At the MACE-MPA-0 (machine-learned potential) level, Bi2PbSnO6 (R-3, No. 148) shows a shear modulus (VRH average) of 30.33 GPa, an isotropic Young's modulus in the Voigt–Reuss–Hill (VRH) scheme of 79.29 GPa, an elastic constant C11 of 128.4 GPa, an elastic constant C12 of 81.29 GPa, an elastic constant C13 of 27.43 GPa and an elastic constant C33 of 106.2 GPa.

At the LAK level, cubic CsPbF3 (Pm-3m) shows an E_f of -2.9 eV atom⁻¹.